Within DFT (PBEsol), CaZn2As2 (P-3m1, No. 164) (P = 4 GPa) is found to have a calculated smallest direct gap of 0.574 eV.